compound, system, functional, remark, "core-level Mo 3d5/2 binding energy (from the Fermi level, calibrated to one measured line) [eV]", core-level Mo 3d5/2 binding-energy shift (relative to the substrate's own line) [eV]
bare Mo(110) surface, "surface Mo atom (bonded to 10 Mo, and to O of the adsorbate; 0.1 Å above the adsorbate-free surface's top heavy atom) beside intact adsorbed COS, coverage 0.89 per nm²", PBEsol ΔSCF on r2SCAN+rVV10 geometries, "its lab check passed, but had no case like this; partly dissociated, with a bond stretched by over 18%; at best metastable, as a reacted form is lower", 227.86, -0.04